First-principles data

## L12 ZnPt3 [Pm-3m]
PBEsol results
bulk modulus: 248 GPa

## NaAu<sub>2</sub>Sb [Fm-3m]
SevenNet-l3i5 (machine-learned potential) results
bulk modulus: 59 GPa

## BaGaSiH [Cm]
PBEsol results
bulk modulus: 53 GPa

## nickel antimonide sulfide [P2<sub>1</sub>3]
PBEsol results
bulk modulus: 115 GPa

## CuAl<sub>3</sub> [P4/mmm]
PET-OMAD-S (machine-learned potential) results
bulk modulus: 91 GPa

## Ta<sub>3</sub>Ru<sub>2</sub>Ti [P4/mmm]
MACE-MPA-0 (machine-learned potential) results
bulk modulus: 205 GPa

## InBN<sub>2</sub> [P-4m2]
PET-OMat-S (machine-learned potential) results
bulk modulus: 198 GPa

## Li [Fm-3m]
rVV10 results
bulk modulus: 15 GPa
lab value: Li (Im-3m): bulk modulus 11.6 GPa (isothermal)

## Ta<sub>2</sub>VN<sub>3</sub> [P-6m2]
PET-OMAD-S (machine-learned potential) results
bulk modulus: 315 GPa

## WAlN<sub>2</sub> [P3m1]
PET-OMat-S (machine-learned potential) results
bulk modulus: 235 GPa

## KTaSe3 [Pm-3m]
PBEsol results
bulk modulus: 73 GPa

## B8P7N [P3m1]
PBEsol results
bulk modulus: 182 GPa

## NbMo<sub>5</sub>Pt<sub>2</sub> [P-4m2]
PBEsol results
bulk modulus: 276 GPa

## B<sub>4</sub>P<sub>3</sub>N [P-43m]
PBE results
bulk modulus: 186 GPa

## α-Zr<sub>2</sub>N<sub>2</sub>S, (0001) biaxial strain, ε = +1%
PBEsol results
bulk modulus: 160 GPa

## WVC<sub>2</sub> [Pmm2]
PBEsol results
bulk modulus: 346 GPa

## rock-salt BaSe [Fm-3m], at 4 GPa
PBEsol results
bulk modulus: 58 GPa
lab value: BaSe (Fm-3m) at ambient pressure: bulk modulus 39.6 GPa (298 K, isothermal)

## zinc-blende boron nitride
PBEsol results
bulk modulus: 387 GPa
lab value: bulk modulus 400 GPa (zinc blende, 300 K, adiabatic, derived from elastic constants)

## InAlPAs [P3m1], (0001) biaxial strain, ε = +1.5%
PBEsol results
bulk modulus: 63 GPa

## Nb<sub>2</sub>Si<sub>2</sub>C<sub>3</sub> [I4/mmm]
PBEsol results
bulk modulus: 218 GPa

## NaLi<sub>2</sub>Co<sub>3</sub>O<sub>6</sub> [C2/m]
PBEsol results
bulk modulus: 156 GPa

## In<sub>4</sub>SbP<sub>3</sub> [P-43m]
PBEsol results
bulk modulus: 58 GPa

## MgZnSe2 [R-3m], +1% biaxial strain in the (0001) plane
PBEsol results
bulk modulus: 69 GPa

## SnSi<sub>5</sub> [I-4m2]
PET-OMAD-S (machine-learned potential) results
bulk modulus: 76 GPa